CaF₆Ni in #148 was studied in r²SCAN (remark: doubtful: two programs disagree under PBEsol), where its reflectance (589 nm) equals 12.22 % and its n(589 nm) equals 2.075. wolframite nickel(II) tungstate (+1% (010) biaxial strain) was studied in PBEsol+DMFT, where its long-time d-shell moment in the paramagnet (maximum over sites) equals 1.840 μB and its highest instantaneous on-site magnetic moment of the d electrons equals 1.888 μB. MnCr2SiSe6 in R3 (-1% biaxial strain in the (0001) plane) was studied in MACE-MPA-0 (machine-learned potential), where its mean atomic volume equals 20.2 Å³ per atom. Within r²SCAN, Tl2ZnF4 in I4/mmm is found to have a mean atomic volume of 16.7 Å³ per atom. Cs₄CuKO₂Se in #123 was studied in HSE, where its electron effective mass equals 0.47 m_0. Within MACE-MPA-0 (machine-learned potential), Co₂Ir₃W in #12 (remark: without LO-TO splitting) is found to have a highest-frequency Γ mode without LO–TO splitting of 182 cm^-1. Within GGA-PBEsol, Fe₃In₂Si₄ in #63 is found to have a Debye temperature from elastic constants of 465.8 K. C₁₈H₁₂N₂S₂ in #2 was studied in BEEF-vdW, where its mean atomic volume equals 11.8 Å³ per atom. Within HSE, CuAl3As2S2 in P-4m2 (on the lattice of CuAl3As2Se2) is found to have a calculated smallest valence-to-conduction band gap at the same k-point of 1.986 eV. Br₂GaI in #194 was studied in GGA-PBEsol (remark: doubtful: it relaxed to a cell whose proportions differ from the given one's by over 8%), where its mean atomic volume equals 38.3 Å³ per atom. Cs2LiRhF6 in Fm-3m was studied in HSE, where its electron effective mass equals 2.27 m_0. Within r²SCAN+rVV10, rhombohedral graphite (carbon) in #166 (+2% [0001] uniaxial strain, lateral dimensions fixed) is found to have a calculated VBM–CBM gap of 0.00 eV. As measured, unstrained C (diamond, Fd-3m) has a band gap of 5.4 eV (298 K).